Relaxed structures from a DFT study of interstitial H at the As core of the 30° Shockley partial in AlAs (F-43m)

They can include metastable forms and reference structures, such as a clean host or a free molecule. Learned potentials proposed many of the starting structures, and made any amorphous part.

The defect in the dipole's cell (Al288As288H, net moment 1 μB), relaxed in r2SCAN:
577
Lattice="21.4726 -19.6914 0.9582 20.3661 19.6914 -0.876 0 0 16.0645" pbc="T T T"
As 12.513 9.413 -0.381
Al 14.849 10.223 -0.258
Al 28.773 10.264 -0.306
As 17.213 6.138 -0.209
As 24.188 6.139 -0.174
Al 19.537 6.952 -0.174
Al 26.496 6.963 -0.229
As 19.516 9.411 -0.188
As 26.47 9.418 -0.229
Al 21.837 10.23 -0.18
As 14.878 12.689 -0.234
Al 17.212 13.505 -0.157
Al 24.163 13.514 -0.168
Al 24.253 3.683 -0.119
As 21.845 12.69 -0.144
As 17.277 15.966 -0.07
As 24.204 15.974 -0.092
Al 22.074 0.403 0.024
Al 19.614 16.803 -0.044
As 12.86 -0.423 0.128
Al 15.145 0.405 0.051
Al 26.911 -2.867 0.224
H 9.833 -0.521 0.208
Al 12.964 -2.882 0.28
As 29.342 -6.955 0.38
As 31.688 -3.602 0.373
Al 10.716 -6.178 0.505
Al 31.67 -6.095 0.473
As 8.401 -6.985 0.607
As 10.689 -3.738 0.554
Al 6.154 -2.883 0.733
Al 34.047 -2.857 0.811
As 6.299 -0.419 0.876
Al 4.018 0.422 0.962
As 41.271 -0.425 1.059
Al 38.981 0.415 1.119
As 34.256 -0.398 1.196
As 4.242 2.88 1.204
Al 6.595 3.691 1.272
As 6.653 6.155 1.363
Al 34.577 3.771 1.466
As 34.591 6.211 1.507
Al 9.002 6.929 1.544
Al 11.346 10.255 1.605
As 11.405 2.787 1.657
As 32.258 3.045 1.662
As 13.697 6.119 1.705
Al 29.95 7.021 1.657
As 29.94 9.462 1.679
Al 13.732 3.648 1.779
Al 27.707 3.699 1.828
As 20.708 6.136 1.841
As 27.66 6.154 1.774
Al 16.027 6.942 1.786
Al 23.022 6.955 1.833
As 16.019 9.407 1.762
As 22.995 9.411 1.824
Al 18.347 10.224 1.817
Al 25.309 10.232 1.787
As 25.308 12.686 1.826
As 18.459 2.862 1.885
As 25.415 2.862 1.895
Al 20.772 3.68 1.9
As 18.366 12.687 1.853
Al 20.691 13.51 1.872
Al 23.068 16.809 1.938
As 23.26 -0.421 2.036
As 30.121 -0.423 1.998
Al 18.615 0.408 2.031
Al 25.56 0.407 2.008
As 20.744 15.971 1.956
As 16.324 -0.419 2.063
Al 11.626 0.352 2.147
Al 32.264 0.675 2.107
As 18.763 -16.815 2.2
Al 21.082 -15.985 2.164
As 21.146 -13.524 2.243
Al 21.141 -6.147 2.247
As 21.083 -3.69 2.175
Al 16.43 -2.874 2.197
Al 23.397 -2.875 2.181
Al 16.537 -12.68 2.303
Al 23.471 -12.705 2.251
As 16.535 -10.229 2.329
As 23.493 -10.243 2.279
Al 18.849 -9.416 2.282
Al 25.821 -9.431 2.322
As 18.825 -6.961 2.263
As 25.815 -6.967 2.295
Al 14.182 -6.156 2.341
As 14.133 -3.704 2.283
As 28.105 -3.686 2.274
Al 30.434 -2.858 2.325
Al 28.144 -6.152 2.365
As 30.495 -10.28 2.462
Al 11.895 -9.439 2.452
As 11.883 -6.997 2.482
As 32.839 -6.953 2.511
Al 7.251 -6.178 2.636
Al 9.562 -2.872 2.62
Al 35.184 -6.173 2.722
As 7.268 -3.734 2.712
As 35.241 -3.706 2.806
Al 37.598 -2.896 2.902
Al 7.493 0.41 2.912
As 2.848 -0.416 2.953
Al 0.558 0.419 3.014
As 37.818 -0.437 3.105
As 9.652 -0.535 3.208
Al 35.543 0.404 3.181
As 7.769 2.859 3.28
As 35.681 2.87 3.436
Al 33.436 7.008 3.535
Al 10.153 3.577 3.593
As 10.172 6.07 3.581
As 12.511 9.409 3.636
Al 31.106 3.847 3.677
As 31.103 6.269 3.664
Al 12.501 6.927 3.687
Al 28.777 10.247 3.706
As 14.953 2.845 3.819
As 28.865 2.879 3.834
As 17.212 6.134 3.807
As 24.188 6.138 3.84
Al 19.535 6.949 3.842
Al 26.495 6.965 3.787
As 19.514 9.408 3.828
As 26.469 9.417 3.785
Al 14.844 10.225 3.759
Al 21.835 10.228 3.836
As 14.868 12.695 3.785
Al 24.16 13.512 3.846
As 21.946 2.859 3.918
Al 17.272 3.676 3.874
Al 24.248 3.683 3.896
As 21.843 12.687 3.871
Al 17.203 13.505 3.862
As 24.199 15.972 3.926
As 19.798 -0.418 4.043
Al 22.092 0.404 4.031
Al 28.959 0.415 3.996
As 17.258 15.968 3.955
Al 19.592 16.803 3.975
As 12.908 -0.447 4.148
As 26.683 -0.425 4.053
Al 15.179 0.394 4.074
As 22.219 -16.811 4.168
Al 17.623 -15.983 4.224
Al 24.554 -15.984 4.176
As 17.61 -3.696 4.203
As 24.577 -3.696 4.212
Al 19.913 -2.873 4.173
As 17.673 -13.523 4.297
As 24.626 -13.522 4.26
Al 19.99 -12.701 4.259
Al 26.962 -12.711 4.325
As 20.004 -10.241 4.288
As 26.993 -10.243 4.344
Al 15.377 -9.423 4.348
Al 22.325 -9.425 4.284
As 15.356 -6.973 4.335
As 22.309 -6.966 4.263
Al 24.632 -6.155 4.289
Al 17.663 -6.15 4.273
Al 12.985 -2.897 4.307
Al 26.897 -2.876 4.25
As 13.068 -10.247 4.435
Al 29.33 -9.434 4.447
As 29.341 -6.954 4.398
As 31.699 -3.612 4.394
Al 10.732 -6.22 4.522
Al 31.672 -6.106 4.49
As 8.407 -7.002 4.62
As 10.717 -3.789 4.559
Al 6.147 -2.879 4.74
Al 34.069 -2.879 4.811
As 6.268 -0.413 4.884
Al 3.994 0.426 4.985
As 41.211 -0.422 5.082
Al 32.23 0.676 5.082
As 34.371 -0.436 5.182
Al 38.92 0.416 5.154
As 4.236 2.883 5.224
Al 6.592 3.688 5.28
As 6.651 6.151 5.383
Al 34.583 3.765 5.465
As 34.591 6.205 5.525
As 32.271 3.025 5.644
Al 9 6.927 5.554
Al 11.344 10.255 5.62
As 11.388 2.764 5.665
As 13.69 6.105 5.718
Al 29.943 7.021 5.694
As 29.939 9.457 5.702
Al 13.728 3.63 5.79
Al 27.693 3.702 5.833
As 27.653 6.155 5.79
Al 16.022 6.935 5.799
Al 23.024 6.95 5.849
As 16.015 9.401 5.775
As 22.992 9.405 5.84
Al 18.344 10.219 5.832
Al 25.306 10.22 5.804
As 25.297 12.671 5.839
As 18.468 2.862 5.898
As 25.404 2.861 5.911
Al 20.779 3.679 5.917
As 20.709 6.135 5.856
As 18.362 12.681 5.866
Al 20.686 13.505 5.885
Al 23.05 16.807 5.945
As 30.227 -0.386 5.986
Al 18.655 0.409 6.045
Al 25.522 0.406 6.044
As 20.732 15.966 5.967
As 16.379 -0.428 6.068
As 23.234 -0.425 6.064
Al 11.617 0.326 6.11
As 18.744 -16.814 6.223
Al 21.066 -15.982 6.185
As 21.079 -3.693 6.197
Al 16.457 -2.882 6.211
Al 23.392 -2.878 6.202
As 21.138 -13.522 6.261
Al 16.536 -12.683 6.32
Al 23.464 -12.7 6.269
As 16.533 -10.232 6.35
As 23.49 -10.239 6.296
Al 18.848 -9.419 6.301
Al 25.82 -9.427 6.342
As 18.824 -6.964 6.285
As 25.817 -6.962 6.312
Al 21.139 -6.15 6.266
As 14.17 -3.73 6.29
As 28.116 -3.674 6.29
Al 30.447 -2.832 6.336
Al 14.2 -6.179 6.355
Al 28.147 -6.143 6.383
As 30.494 -10.282 6.478
Al 11.907 -9.481 6.465
As 11.913 -7.054 6.479
As 32.836 -6.954 6.532
Al 7.241 -6.211 6.643
Al 9.559 -3.035 6.607
Al 35.176 -6.16 6.745
As 7.238 -3.769 6.72
As 35.219 -3.689 6.844
Al 37.575 -2.882 6.927
Al 7.341 0.422 6.946
As 2.805 -0.417 6.955
Al 0.529 0.423 7.017
As 37.729 -0.416 7.145
As 9.527 -0.622 7.181
Al 35.434 0.451 7.276
As 7.771 2.847 7.296
As 35.652 2.901 7.469
Al 10.166 3.582 7.603
As 10.171 6.071 7.593
Al 33.432 6.994 7.563
Al 31.101 3.767 7.686
As 31.112 6.21 7.671
Al 12.503 6.929 7.698
As 12.51 9.409 7.651
Al 28.771 10.241 7.724
As 14.965 2.85 7.828
As 28.841 2.888 7.84
As 17.215 6.137 7.821
Al 26.494 6.955 7.81
As 19.513 9.408 7.844
As 26.466 9.407 7.803
Al 14.845 10.224 7.771
As 14.871 12.692 7.796
As 21.948 2.857 7.939
Al 17.282 3.679 7.885
Al 24.252 3.68 7.92
As 24.186 6.135 7.86
Al 19.538 6.95 7.858
Al 21.833 10.224 7.852
As 21.835 12.683 7.887
Al 17.205 13.506 7.874
Al 24.151 13.502 7.858
As 24.172 15.96 7.933
As 26.714 -0.416 8.044
Al 15.219 0.402 8.046
Al 29.001 0.444 7.958
As 17.262 15.968 7.962
Al 19.595 16.804 7.989
As 12.966 -0.463 8.067
As 19.789 -0.418 8.082
Al 22.084 0.402 8.067
As 22.212 -16.808 8.182
Al 17.604 -15.981 8.249
Al 24.546 -15.977 8.19
As 17.609 -3.697 8.232
As 24.58 -3.692 8.228
Al 19.912 -2.874 8.198
As 17.667 -13.521 8.318
As 24.621 -13.518 8.276
Al 19.985 -12.7 8.279
Al 26.96 -12.715 8.343
As 20.003 -10.241 8.307
Al 22.324 -9.425 8.303
As 22.309 -6.965 8.282
Al 17.662 -6.152 8.297
Al 24.632 -6.152 8.306
Al 13.017 -2.917 8.295
Al 26.901 -2.868 8.264
As 26.992 -10.247 8.361
Al 15.372 -9.429 8.372
As 15.354 -6.977 8.364
As 29.339 -6.956 8.415
As 31.69 -3.606 8.412
As 13.062 -10.255 8.47
Al 29.328 -9.435 8.463
Al 10.751 -6.308 8.503
Al 31.667 -6.096 8.507
As 10.783 -3.9 8.502
As 8.405 -7.012 8.63
Al 6.111 -2.9 8.741
Al 34.044 -2.823 8.853
As 6.141 -0.429 8.889
Al 3.902 0.442 8.994
As 41.227 -0.423 9.098
As 34.199 -0.374 9.238
Al 38.938 0.415 9.151
As 4.231 2.887 9.237
Al 6.6 3.676 9.3
As 6.652 6.142 9.401
Al 34.541 3.759 9.514
As 34.586 6.202 9.556
Al 9 6.925 9.57
Al 11.345 10.257 9.635
As 11.44 2.813 9.67
As 32.235 3.021 9.672
As 13.706 6.134 9.731
Al 29.953 7.011 9.697
As 29.941 9.453 9.713
As 9.584 -0.619 9.755
Al 13.762 3.671 9.799
As 27.662 6.147 9.809
Al 16.036 6.951 9.814
As 16.02 9.414 9.792
Al 18.349 10.228 9.849
Al 25.308 10.224 9.819
As 25.302 12.678 9.85
As 18.461 2.861 9.917
As 25.418 2.859 9.933
Al 20.775 3.678 9.935
Al 27.715 3.69 9.875
As 20.708 6.134 9.874
Al 23.023 6.951 9.868
As 22.994 9.407 9.856
As 18.363 12.689 9.883
Al 20.687 13.509 9.903
As 30.08 -0.433 9.97
Al 11.784 0.388 10.009
As 20.734 15.97 9.986
Al 23.055 16.804 9.965
As 16.323 -0.419 10.101
As 23.258 -0.422 10.083
Al 18.619 0.408 10.074
Al 25.558 0.404 10.054
As 18.744 -16.816 10.236
Al 21.063 -15.983 10.201
As 21.083 -3.692 10.218
Al 16.444 -2.874 10.234
Al 23.397 -2.876 10.22
As 21.137 -13.523 10.278
Al 16.529 -12.685 10.343
Al 23.462 -12.703 10.288
As 23.488 -10.243 10.314
Al 18.847 -9.419 10.321
As 18.826 -6.963 10.306
As 25.81 -6.97 10.329
Al 21.14 -6.148 10.285
As 14.149 -3.712 10.32
As 28.095 -3.694 10.308
Al 30.415 -2.84 10.346
Al 32.209 0.67 10.334
As 16.533 -10.233 10.372
Al 25.816 -9.431 10.358
Al 14.188 -6.167 10.377
Al 28.137 -6.154 10.399
Al 9.569 -3.011 10.419
As 30.494 -10.283 10.493
Al 11.901 -9.459 10.499
As 11.893 -7.02 10.526
As 32.838 -6.951 10.545
Al 7.246 -6.201 10.65
As 7.256 -3.753 10.705
Al 35.181 -6.164 10.754
As 35.237 -3.7 10.84
Al 7.5 0.404 10.767
Al 37.592 -2.888 10.939
As 2.809 -0.422 10.999
As 37.806 -0.433 11.147
Al 0.526 0.422 11.055
Al 35.512 0.376 11.234
As 7.823 2.819 11.295
As 35.661 2.855 11.474
Al 10.197 3.593 11.614
As 10.181 6.078 11.608
Al 33.43 7.017 11.582
Al 31.141 3.833 11.716
As 31.104 6.263 11.702
Al 12.512 6.937 11.716
As 12.513 9.416 11.667
Al 28.78 10.25 11.737
As 14.951 2.86 11.849
As 17.214 6.137 11.838
Al 26.501 6.964 11.822
As 26.472 9.418 11.818
Al 14.848 10.231 11.789
As 14.87 12.699 11.815
As 28.89 2.863 11.867
Al 17.277 3.678 11.905
Al 24.253 3.68 11.934
As 24.192 6.137 11.875
Al 19.538 6.951 11.874
As 19.516 9.411 11.859
Al 21.837 10.23 11.867
As 21.847 12.69 11.9
Al 17.205 13.509 11.895
Al 24.165 13.512 11.873
As 24.211 15.974 11.944
Al 28.995 0.387 12.017
As 21.948 2.858 11.955
As 17.262 15.971 11.988
Al 19.598 16.804 12.012
As 12.812 -0.436 12.115
As 19.786 -0.416 12.093
As 26.698 -0.422 12.09
Al 15.12 0.408 12.073
Al 22.089 0.404 12.078
As 22.214 -16.809 12.198
Al 24.55 -15.982 12.209
As 17.602 -3.69 12.249
As 24.578 -3.697 12.248
Al 19.909 -2.871 12.214
Al 17.598 -15.991 12.261
As 17.669 -13.528 12.333
As 24.624 -13.521 12.295
Al 19.985 -12.704 12.296
As 20.003 -10.244 12.324
Al 22.323 -9.426 12.32
As 22.309 -6.967 12.3
Al 24.631 -6.154 12.323
Al 17.659 -6.145 12.313
Al 12.968 -2.891 12.312
Al 26.896 -2.872 12.283
Al 26.961 -12.713 12.357
As 26.995 -10.245 12.375
Al 15.373 -9.416 12.389
As 15.349 -6.964 12.382
As 29.344 -6.953 12.428
As 31.704 -3.594 12.417
As 13.064 -10.232 12.494
Al 29.331 -9.433 12.479
Al 10.705 -6.167 12.513
Al 31.673 -6.087 12.519
As 10.667 -3.7 12.498
As 8.4 -6.993 12.646
Al 6.165 -2.891 12.752
As 6.371 -0.422 12.825
Al 34.081 -2.859 12.853
Al 32.282 0.669 12.93
Al 4.058 0.418 12.964
As 41.221 -0.423 13.134
Al 38.927 0.413 13.191
As 4.261 2.874 13.241
As 34.416 -0.447 13.276
Al 6.619 3.671 13.299
As 6.662 6.139 13.404
Al 34.57 3.765 13.502
As 34.597 6.208 13.561
Al 9.006 6.926 13.587
As 11.42 2.825 13.704
As 32.285 2.998 13.693
Al 29.952 7.028 13.727
As 29.938 9.471 13.74
Al 11.346 10.259 13.652
Al 13.753 3.671 13.827
As 13.703 6.134 13.752
As 27.662 6.154 13.824
Al 16.035 6.95 13.832
As 16.023 9.412 13.807
Al 25.307 10.224 13.836
As 18.457 2.862 13.934
As 25.419 2.862 13.947
Al 27.716 3.695 13.857
As 20.707 6.134 13.889
Al 23.023 6.951 13.881
As 22.993 9.407 13.872
Al 18.352 10.227 13.864
As 18.372 12.689 13.897
As 25.297 12.676 13.871
Al 20.698 13.513 13.918
As 30.287 -0.363 14.018
Al 20.773 3.677 13.95
As 20.757 15.973 13.998
Al 23.084 16.812 13.978
As 16.291 -0.413 14.101
As 23.25 -0.421 14.103
Al 11.727 0.415 14.136
Al 18.597 0.407 14.076
Al 25.547 0.406 14.081
Al 21.067 -15.985 14.217
As 21.081 -3.691 14.233
Al 16.422 -2.868 14.243
Al 23.394 -2.876 14.236
As 18.745 -16.816 14.251
As 21.141 -13.524 14.294
Al 23.465 -12.702 14.304
As 23.494 -10.24 14.329
Al 18.849 -9.416 14.335
As 18.825 -6.961 14.32
As 25.821 -6.961 14.343
Al 21.14 -6.147 14.3
As 14.12 -3.694 14.327
As 28.125 -3.672 14.318
Al 16.537 -12.679 14.354
As 16.536 -10.228 14.384
Al 25.822 -9.425 14.372
Al 14.174 -6.149 14.388
Al 28.151 -6.139 14.412
Al 30.448 -2.8 14.351
As 30.497 -10.283 14.509
Al 11.886 -9.411 14.502
As 11.861 -6.957 14.519
As 32.837 -6.949 14.56
Al 9.55 -3.024 14.598
Al 7.238 -6.203 14.677
As 7.236 -3.761 14.748
Al 35.181 -6.168 14.779
As 9.577 -0.581 14.775
As 35.231 -3.703 14.876
Al 7.384 0.446 14.927
Al 37.584 -2.884 14.963
As 2.896 -0.413 14.974
Al 0.593 0.417 15.044
As 37.773 -0.423 15.197
Al 35.49 0.448 15.292
As 7.784 2.861 15.33
As 35.67 2.9 15.494
As 10.174 6.079 15.63
Al 33.431 7.015 15.581
Al 10.176 3.592 15.657
Al 31.122 3.765 15.697
As 31.118 6.212 15.71
Al 12.506 6.934 15.738
As 14.952 2.857 15.87
As 28.86 2.89 15.878
Al 17.273 3.68 15.924
Al 29.053 0.448 15.975
As 21.947 2.859 15.969
As 19.772 -0.416 16.097
As 26.757 -0.412 16.088
As 22.231 -16.812 16.206
Al 24.566 -15.99 16.217
Al 19.9 -2.871 16.224
Al 17.618 -15.98 16.279
As 17.675 -13.52 16.347
As 24.631 -13.527 16.304
Al 19.992 -12.699 16.31
As 20.008 -10.24 16.337
Al 22.328 -9.422 16.334
As 22.315 -6.963 16.312
Al 17.652 -6.145 16.323
Al 24.638 -6.149 16.336
As 17.591 -3.689 16.255
As 24.589 -3.689 16.259
Al 26.967 -12.717 16.366
As 26.996 -10.248 16.388
Al 15.368 -9.416 16.398
As 15.341 -6.963 16.387
As 13.054 -10.228 16.488
Al 29.331 -9.435 16.494
